Computed values

Formula	Symmetry	Case	Method	Remark	⁶⁷Zn HFC tensor eigenvalue of least magnitude [MHz]	Intermediate-magnitude principal value of the ⁶⁷Zn hyperfine tensor [MHz]	⁶⁷Zn HFC tensor eigenvalue of greatest magnitude [MHz]
wurtzite zinc monoxide	P63mc, hexagonal	V_Zn–In_Zn complex, charge 0, spin 1/2, about C1 symmetry, nucleus: Zn with 4 O at 1.93 to 2.00 Å, 2.0 Å from the atom with the most spin	hybrid DFT (HSE06)	the isotropic part lacks core polarization	-16.5	-17.4	-22.1
monoclinic indium gallium zinc oxide (InGaZnO4)	P2/m, monoclinic	point defect N_i, Ga and Zn ordered in rows, charge +2, spin 1/2, about Cs symmetry, nucleus: Zn with 3 O at 1.94 to 1.96 Å, 2.99 Å from the atom with the most spin, mean of 2 alike	hybrid DFT (HSE06)	the isotropic part lacks core polarization	5.08	5.20	6.65